Simulation summary

Compound  Case  Functional  Remark  ω<sub>harm</sub> (intensity-weighted mean) [cm-1]
pristine Si(001)(2×1)  band of the antisymmetric deformation of GeH3 bonded to Si (2 modes per cell) at the reacting site after the step GeH4(g) → GeH3* + H* (at the two atoms of one dimer (bare Si and bare Si)), 2.4 nm² cell  PBEsol  the product may have lower forms  843